Computed values

[r2SCAN+SOC] Nb4WSi3 in I4/mcm (remark: doubtful: it includes the strain energy of another functional's geometry): energy of formation = -0.63 eV per atom
[DFT-HSE06] ordered GeS₀.₅Se₀.₂₅Te₀.₂₅ in R3m, no. 160: energy of formation = -0.11 eV per atom
[DFT-HSE06] Ni3 Ti5 in P4/mmm, no. 123 (remark: doubtful: it includes the strain energy of another functional's geometry): energy of formation = -0.26 eV per atom
[PET-OMAD-S (machine-learned potential)] Ag1 Hf1 Sc1 in Pnma, no. 62: energy of formation = -0.15 eV per atom
[DFT-PBEsol] Hf4 P1 Si1 in P4/mcc, no. 124: energy of formation = -0.94 eV per atom
[HSE06+D3(BJ)] Si3GeS8 in I-42m (remark: doubtful: it includes the strain energy of another functional's geometry): energy of formation = -0.71 eV per atom
[MACE-MPA-0 (machine-learned potential)] MnPtCo2Ni4B8 in Cm: energy of formation = -0.23 eV per atom
[DFT-r2SCAN] Ag1 Au2 Sn4 in R-3m, no. 166: energy of formation = -0.04 eV per atom
[DFT-HSE06] In1 Sc3 Zn2 in P4/mmm, no. 123 (remark: doubtful: it includes the strain energy of another functional's geometry): energy of formation = -0.45 eV per atom
[DFT-PBEsol] Au2 Pd1 Zn2 in R-3m, no. 166: energy of formation = -0.32 eV per atom
[optPBE-vdW] B2 Ge1 Mg1 O6 in R-3, no. 148 (remark: doubtful: it includes the strain energy of another functional's geometry): energy of formation = -2.47 eV per atom
[MACE-MPA-0 (machine-learned potential)] ordered ZnS₀.₂Te₀.₈ in Imm2, no. 44: energy of formation = -0.54 eV per atom
[DFT-HSE06] IrCo in P-6m2 (remark: doubtful: it includes the strain energy of another functional's geometry): energy of formation = -0.03 eV per atom
[DFT-HSE06] Ge4 Ni6 Ti1 in P-6m2, no. 187: energy of formation = -0.39 eV per atom
[DFT-r2SCAN] Ba1 Ru1 Y3 in P6₃/mmc, no. 194: energy of formation = -0.19 eV per atom
[r2SCAN+SOC] Bi2 Ge1 Zr6 in P-62m, no. 189 (remark: doubtful: it includes the strain energy of another functional's geometry): energy of formation = -0.57 eV per atom